* Au4SnP10 (space group R3m): DFT (r2SCAN) ωp 0.98 eV, rms Fermi velocity ⟨v_F²⟩^(1/2) 5.31 ×10⁵ m/s, ρ0λ product 279 ×10⁻¹⁶ Ω m², minimum plasma frequency 0.93 eV, largest principal value of ωp 1.00 eV, ρλ product along the best axis 257 ×10⁻¹⁶ Ω m²
* ScZrTe3 (space group C2/m): r²SCAN+rVV10 ωp 3.03 eV, rms Fermi velocity ⟨v_F²⟩^(1/2) 4.54 ×10⁵ m/s, ρ0λ product 25.2 ×10⁻¹⁶ Ω m², minimum plasma frequency 2.21 eV, largest principal value of ωp 3.49 eV, ρλ product along the best axis 18.5 ×10⁻¹⁶ Ω m²
* TiTaAuC (space group R3m): DFT (r2SCAN) ωp 2.41 eV, rms Fermi velocity ⟨v_F²⟩^(1/2) 3.56 ×10⁵ m/s, ρ0λ product 31.7 ×10⁻¹⁶ Ω m², minimum plasma frequency 1.64 eV, largest principal value of ωp 2.72 eV, ρλ product along the best axis 25.2 ×10⁻¹⁶ Ω m²
* Pd4CuTe (space group Cmcm): DFT (r2SCAN) ωp 3.39 eV, rms Fermi velocity ⟨v_F²⟩^(1/2) 3.22 ×10⁵ m/s, ρ0λ product 15.8 ×10⁻¹⁶ Ω m², minimum plasma frequency 3.03 eV, largest principal value of ωp 3.79 eV, ρλ product along the best axis 12.9 ×10⁻¹⁶ Ω m²
* SrRh3As2 (space group C2/m): DFT (r2SCAN) ωp 2.32 eV, rms Fermi velocity ⟨v_F²⟩^(1/2) 2.85 ×10⁵ m/s, ρ0λ product 28.4 ×10⁻¹⁶ Ω m², minimum plasma frequency 1.38 eV, largest principal value of ωp 3.06 eV, ρλ product along the best axis 16.3 ×10⁻¹⁶ Ω m²
* Mg2Pd3 (space group C2/m): DFT (r2SCAN) ωp 5.11 eV, rms Fermi velocity ⟨v_F²⟩^(1/2) 7.95 ×10⁵ m/s, ρ0λ product 15.8 ×10⁻¹⁶ Ω m², minimum plasma frequency 4.74 eV, largest principal value of ωp 5.61 eV, ρλ product along the best axis 13.1 ×10⁻¹⁶ Ω m²
* Ca5AuGa2 (space group I4/mcm): DFT (r2SCAN) ωp 2.37 eV, rms Fermi velocity ⟨v_F²⟩^(1/2) 3.04 ×10⁵ m/s, ρ0λ product 29.0 ×10⁻¹⁶ Ω m², minimum plasma frequency 2.34 eV, largest principal value of ωp 2.42 eV, ρλ product along the best axis 27.9 ×10⁻¹⁶ Ω m²
* CaCu9Sn4 (space group I4/mcm): DFT (r2SCAN) ωp 3.06 eV, rms Fermi velocity ⟨v_F²⟩^(1/2) 5.52 ×10⁵ m/s, ρ0λ product 31.0 ×10⁻¹⁶ Ω m², minimum plasma frequency 2.85 eV, largest principal value of ωp 3.16 eV, ρλ product along the best axis 29.0 ×10⁻¹⁶ Ω m²
* Ca3La2Ag9 (space group C222): DFT (r2SCAN) ωp 3.08 eV, rms Fermi velocity ⟨v_F²⟩^(1/2) 3.95 ×10⁵ m/s, ρ0λ product 22.3 ×10⁻¹⁶ Ω m², minimum plasma frequency 2.97 eV, largest principal value of ωp 3.17 eV, ρλ product along the best axis 21.1 ×10⁻¹⁶ Ω m²
* AgAu2Zn8 (space group Immm): DFT (r2SCAN) ωp 7.09 eV, rms Fermi velocity ⟨v_F²⟩^(1/2) 11.9 ×10⁵ m/s, ρ0λ product 12.1 ×10⁻¹⁶ Ω m², minimum plasma frequency 6.46 eV, largest principal value of ωp 7.66 eV, ρλ product along the best axis 11.1 ×10⁻¹⁶ Ω m²
* RhIr2Al8 (space group Immm): DFT (r2SCAN) ωp 3.62 eV, rms Fermi velocity ⟨v_F²⟩^(1/2) 5.90 ×10⁵ m/s, ρ0λ product 24.1 ×10⁻¹⁶ Ω m², minimum plasma frequency 2.99 eV, largest principal value of ωp 4.50 eV, ρλ product along the best axis 17.2 ×10⁻¹⁶ Ω m²
* Sr3MgSn3 (space group C2/m): DFT (r2SCAN) ωp 1.10 eV, rms Fermi velocity ⟨v_F²⟩^(1/2) 2.80 ×10⁵ m/s, ρ0λ product 126 ×10⁻¹⁶ Ω m², minimum plasma frequency 0.59 eV, largest principal value of ωp 1.45 eV, ρλ product along the best axis 79.8 ×10⁻¹⁶ Ω m²
* Sr2AgIn6 (space group C2/m): DFT (r2SCAN) ωp 4.88 eV, rms Fermi velocity ⟨v_F²⟩^(1/2) 8.81 ×10⁵ m/s, ρ0λ product 19.1 ×10⁻¹⁶ Ω m², minimum plasma frequency 4.27 eV, largest principal value of ωp 5.27 eV, ρλ product along the best axis 17.2 ×10⁻¹⁶ Ω m²
* La2Cu3Ga2 (space group C2/m): DFT (r2SCAN) ωp 3.27 eV, rms Fermi velocity ⟨v_F²⟩^(1/2) 3.35 ×10⁵ m/s, ρ0λ product 17.3 ×10⁻¹⁶ Ω m², minimum plasma frequency 2.42 eV, largest principal value of ωp 3.95 eV, ρλ product along the best axis 13.3 ×10⁻¹⁶ Ω m²
* Ir2FeAl (space group P4/mmm): DFT (r2SCAN) ωp 4.85 eV, rms Fermi velocity ⟨v_F²⟩^(1/2) 6.78 ×10⁵ m/s, ρ0λ product 16.6 ×10⁻¹⁶ Ω m², minimum plasma frequency 3.78 eV, largest principal value of ωp 5.30 eV, ρλ product along the best axis 13.4 ×10⁻¹⁶ Ω m²
* CuAu-type NiPt: DFT (r2SCAN) ωp 7.15 eV, rms Fermi velocity ⟨v_F²⟩^(1/2) 5.01 ×10⁵ m/s, ρ0λ product 5.75 ×10⁻¹⁶ Ω m², minimum plasma frequency 6.72 eV, largest principal value of ωp 7.36 eV, ρλ product along the best axis 5.51 ×10⁻¹⁶ Ω m²
* Sc8Pd2Pt (space group C2/m): DFT (r2SCAN) ωp 1.72 eV, rms Fermi velocity ⟨v_F²⟩^(1/2) 1.86 ×10⁵ m/s, ρ0λ product 33.5 ×10⁻¹⁶ Ω m², minimum plasma frequency 1.16 eV, largest principal value of ωp 2.24 eV, ρλ product along the best axis 20.3 ×10⁻¹⁶ Ω m²
* BaCa2LaPd (space group P4/mmm): DFT (r2SCAN) ωp 2.32 eV, rms Fermi velocity ⟨v_F²⟩^(1/2) 3.33 ×10⁵ m/s, ρ0λ product 32.4 ×10⁻¹⁶ Ω m², minimum plasma frequency 2.06 eV, largest principal value of ωp 2.76 eV, ρλ product along the best axis 23.5 ×10⁻¹⁶ Ω m²
* MgRhCuIn (space group F-43m): DFT (r2SCAN) ωp 7.10 eV, rms Fermi velocity ⟨v_F²⟩^(1/2) 8.55 ×10⁵ m/s, ρ0λ product 8.60 ×10⁻¹⁶ Ω m²
* Ca2Au3Ga2 (space group C2/m): DFT (r2SCAN) ωp 4.57 eV, rms Fermi velocity ⟨v_F²⟩^(1/2) 6.08 ×10⁵ m/s, ρ0λ product 15.7 ×10⁻¹⁶ Ω m², minimum plasma frequency 3.28 eV, largest principal value of ωp 5.48 eV, ρλ product along the best axis 11.4 ×10⁻¹⁶ Ω m²
* Mo2CrGa (space group Ama2): DFT (r2SCAN) ωp 3.51 eV, rms Fermi velocity ⟨v_F²⟩^(1/2) 3.43 ×10⁵ m/s, ρ0λ product 14.7 ×10⁻¹⁶ Ω m², minimum plasma frequency 3.31 eV, largest principal value of ωp 3.64 eV, ρλ product along the best axis 14.0 ×10⁻¹⁶ Ω m²
* Cr2NiIr9 (space group P4/mmm): DFT (r2SCAN) ωp 6.09 eV, rms Fermi velocity ⟨v_F²⟩^(1/2) 4.89 ×10⁵ m/s, ρ0λ product 7.12 ×10⁻¹⁶ Ω m², minimum plasma frequency 5.08 eV, largest principal value of ωp 6.54 eV, ρλ product along the best axis 6.15 ×10⁻¹⁶ Ω m²
* TaNb14W (space group Cmmm): DFT (r2SCAN) ωp 7.09 eV, rms Fermi velocity ⟨v_F²⟩^(1/2) 5.18 ×10⁵ m/s, ρ0λ product 5.47 ×10⁻¹⁶ Ω m², minimum plasma frequency 6.59 eV, largest principal value of ωp 8.00 eV, ρλ product along the best axis 4.33 ×10⁻¹⁶ Ω m²
* Heusler Au2ZrIn (space group Fm-3m): DFT (r2SCAN) ωp 5.35 eV, rms Fermi velocity ⟨v_F²⟩^(1/2) 8.47 ×10⁵ m/s, ρ0λ product 14.6 ×10⁻¹⁶ Ω m²
* Mg3MnTa2N6 (space group C2/m): DFT (r2SCAN) ωp 0.90 eV, rms Fermi velocity ⟨v_F²⟩^(1/2) 1.84 ×10⁵ m/s, ρ0λ product 139 ×10⁻¹⁶ Ω m², minimum plasma frequency 0.45 eV, largest principal value of ωp 1.13 eV, ρλ product along the best axis 105 ×10⁻¹⁶ Ω m²
* Ti5Ga2P2 (space group Cmce): DFT (r2SCAN) ωp 2.19 eV, rms Fermi velocity ⟨v_F²⟩^(1/2) 1.83 ×10⁵ m/s, ρ0λ product 21.1 ×10⁻¹⁶ Ω m², minimum plasma frequency 1.75 eV, largest principal value of ωp 2.51 eV, ρλ product along the best axis 16.9 ×10⁻¹⁶ Ω m²
* Na2CuMnI6 (space group R3): r²SCAN+U+rVV10 ωp 0.86 eV, rms Fermi velocity ⟨v_F²⟩^(1/2) 1.33 ×10⁵ m/s, ρ0λ product 98.0 ×10⁻¹⁶ Ω m², minimum plasma frequency 0.31 eV, largest principal value of ωp 1.03 eV, ρλ product along the best axis 70.0 ×10⁻¹⁶ Ω m²
* Ca2Cu6Sb5 (space group I4/mmm): DFT (r2SCAN) ωp 3.12 eV, rms Fermi velocity ⟨v_F²⟩^(1/2) 5.97 ×10⁵ m/s, ρ0λ product 32.4 ×10⁻¹⁶ Ω m², minimum plasma frequency 2.69 eV, largest principal value of ωp 3.32 eV, ρλ product along the best axis 29.6 ×10⁻¹⁶ Ω m²
* Ti2Mo (space group Pnma): DFT (r2SCAN) ωp 2.86 eV, rms Fermi velocity ⟨v_F²⟩^(1/2) 2.11 ×10⁵ m/s, ρ0λ product 14.2 ×10⁻¹⁶ Ω m², minimum plasma frequency 2.67 eV, largest principal value of ωp 2.99 eV, ρλ product along the best axis 13.1 ×10⁻¹⁶ Ω m²
* Sc9In2Al (space group P4/mmm): DFT (r2SCAN) ωp 2.52 eV, rms Fermi velocity ⟨v_F²⟩^(1/2) 2.97 ×10⁵ m/s, ρ0λ product 25.0 ×10⁻¹⁶ Ω m², minimum plasma frequency 2.28 eV, largest principal value of ωp 2.63 eV, ρλ product along the best axis 23.1 ×10⁻¹⁶ Ω m²
* Ba5CmO6 (space group C2/m): DFT (r2SCAN) ωp 2.46 eV, rms Fermi velocity ⟨v_F²⟩^(1/2) 5.05 ×10⁵ m/s, ρ0λ product 42.8 ×10⁻¹⁶ Ω m², minimum plasma frequency 2.12 eV, largest principal value of ωp 2.89 eV, ρλ product along the best axis 32.3 ×10⁻¹⁶ Ω m²
* Nb6FeSn (space group Pm-3): DFT (r2SCAN) ωp 2.94 eV, rms Fermi velocity ⟨v_F²⟩^(1/2) 2.54 ×10⁵ m/s, ρ0λ product 15.7 ×10⁻¹⁶ Ω m²